Computed values

| compound | theory | result |
|---|---|---|
| cubic Ag(111) on cubic PdAs<sub>2</sub>(100), lattice match 3 | r²SCAN+rVV10 | work of separation per unit area 1.70 J/m^2; smallest cross-interface atomic separation 2.50 Å; work function difference (Ag minus PdAs<sub>2</sub>) -0.602 eV |
| tetragonal Ta<sub>2</sub>B(101) on hexagonal Ru(0001) | r²SCAN+rVV10 | work of separation per unit area 5.31 J/m^2; smallest cross-interface atomic separation 2.23 Å; work function difference (Ta<sub>2</sub>B minus Ru) -1.26 eV |